Simulation summary

HSE06@PBE predicts that AlB2N3 [Cm, No. 8] (+2% uniaxial strain along [001], other dimensions held) has a calculated band gap of 4.06 eV.

GGA-PBEsol predicts that B4PAsSb2 [P3m1, No. 156] has a lowest optical phonon at the zone centre (negative if imaginary) of 78.70 cm⁻¹.

r2SCAN meta-GGA predicts that Zr4NbN5 [R-3m, No. 166] has a formation energy of -1.78 eV/atom.

MACE-MPA-0 (machine-learned potential) predicts that BeCrN2 [P6_3/mmc, No. 194] has a volume of 7.3 Å³/atom.